First-principles data

* triclinic Zn<sub>15</sub>NiV<sub>16</sub>O<sub>48</sub> [P1, no. 1]: r2SCAN+U calculated density 5.15 g/cc, decomposition energy (negative if stable) 19 meV atom⁻¹